DFT results

A C atom (bonded to 3 H and C) of intact adsorbed GaEt3 on clean C54-TiSi2(001) (surface coverage 0.64 nm⁻²) was studied in r2SCAN ΔSCF on r2SCAN+rVV10 geometries (remark: not checked against measurements; the thin slab distorts; the surface is metastable, as it has a lower form; at best metastable, as a reacted form is lower), where its C 1s XPS chemical shift from C bound to 3 H and one C in gas-phase Ga(C2H5)3, with the work function of the surface before adsorption added equals -1.51 eV, its initial-state part of the C 1s shift (relative to C bonded to 3 H and C in gaseous GaEt3, after adding the adsorbate-free surface's work function) equals 0.41 eV and its final-state (screening) part of the C 1s shift (relative to C bonded to 3 H and C in gaseous GaEt3, after adding the adsorbate-free surface's work function) equals -1.92 eV.